[r²SCAN-L] Al4TeS3 (Pm-3m) (remark: doubtful: the cell and its end members may not have kept one structure): energy relative to the composition-weighted average of AlTe and AlS in their Fm-3m forms = 83.27 meV/atom